{"compound": "CaCd4Te5", "space_group": "P3m1", "method": "r2SCAN+rVV10", "crystal density [g cm⁻³]": 5.16, "energy above the convex hull of competing phases [meV atom⁻¹]": 87, "cohesive energy [eV per atom]": 2.72}
{"compound": "ordered Mg₀.₂₅Zn₀.₇₅S", "space_group": "No. 215", "method": "r²SCAN", "crystal density [g cm⁻³]": 3.57, "energy above the convex hull of competing phases [meV atom⁻¹]": 18, "cohesive energy [eV per atom]": 3.37}